Computed values

optB88-vdW//r2SCAN+rVV10 predicts that the reaction RuO4 → RuO4* (between the inhibitors) at a full inhibitor layer of CF3COOH (bound by CF3COOH → C2O2F3* + ½ H2; 6.3 per nm²) on bare Ru(0001) (1.57 nm² cell) (remark: not checked against measurements; the inhibitors move aside, over an unknown barrier) has a reaction energy before product desorption, relative to the separated reactants of -1.79 eV.

RPBE//rev-vdW-DF2 predicts that RuCl2(CO)3* + AlCl3* → RuCl(CO)3* + AlCl4* on RuAl(100) (Al termination) (remark: this method puts whole depositions too far uphill) has an energy change of the surface reaction, each species adsorbed on its own of -0.36 eV.

ωB97M-V//r2SCAN+rVV10 predicts that the reaction [C2H3O2]* + Mo(PhEt)2 → [C2H3O2]Mo(PhEt)* + PhEt (Mo(PhEt)2 = bis(ethylbenzene)molybdenum) at a full inhibitor layer of acetic acid (bound by AcOH + NH2* → C2H3O2* + NH3; 4.3 per nm²), less one molecule per cell, on amorphous Si$_{3}$N$_{4}$ surface with 4.3 NH$_{2}$ nm⁻² and 4.3 NH nm⁻² (A = 1.16 nm² per cell) (remark: not checked against measurements; its edge-sharing tetrahedra may be unusually reactive; one patch of a glass that a learned potential made; the slab has a lower form) has a reaction energy from the separated reactants to the separated products of 0.56 eV.

RPBE//r2SCAN+rVV10 gives the reaction Bi (adatom) + As (top layer) → Bi (top layer) + As (adatom) (an adatom's exchange into the top layer) on adsorbate-free As-terminated Si(001) surface with 2×1 periodicity (A = 2.36 nm² per surface cell) (remark: not checked against measurements) an energy of reaction of 0.83 eV and a reaction energy into the product at the optimal site identified of 0.56 eV.

RPBE//rev-vdW-DF2 gives CFO(ads) → CO(ads) + F(ads) on the Mo(110) surface (remark: not checked against measurements) an energy change of the surface reaction, each species adsorbed on its own of -1.35 eV.

rev-vdW-DF2 gives the SiCl$_{3}$N(CH$_{3}$)$_{2}$* → SiCl$_{2}$N(CH$_{3}$)$_{2}$* + Cl* step on the Si-terminated PtSi(011) slab (axes b < a < c) (remark: not checked against measurements) an energy change of the surface reaction, each species adsorbed on its own of -1.48 eV.

rev-vdW-DF2//r2SCAN+rVV10 predicts that the reaction O-H* + Ru(C6H6)(chd) → O-Ru(chd)(C6H6·H)* (Ru(C6H6)(chd) = (benzene)(1,3-cyclohexadiene)ruthenium) on native copper oxide modeled as Cu$_{2}$O(100) with 5.6 bridging OH nm⁻² (A = 1.43 nm² per cell) (remark: not checked against measurements) has a reaction energy before product desorption, relative to the separated reactants of 0.42 eV.

rev-vdW-DF2//r2SCAN+rVV10 gives the reaction benzotriazole → C6H4N3* + H* (by C-H scission) on bare Cu(111) (0.88 nm² cell) (remark: not checked against measurements) a reaction energy before product desorption, relative to the separated reactants of -0.29 eV.